r2SCAN meta-GGA run on intermetallic MoCr (No. 221) (remark: metallic, and in good metals electrons carry most of the heat) finished: bulk modulus divided by modulus of rigidity = 1.90, longitudinal speed of sound = 6.52 km/s, shear wave velocity = 3.63 km/s, average speed of sound = 4.04 km/s, Debye characteristic temperature = 503 K, κ_min = 1.3 W/m-K
r2SCAN meta-GGA run on Na2Sb4O7 (No. 15) finished: bulk modulus divided by modulus of rigidity = 1.62, longitudinal speed of sound = 3.06 km/s, shear wave velocity = 1.78 km/s, average speed of sound = 1.97 km/s, Debye characteristic temperature = 223 K, κ_min = 0.53 W/m-K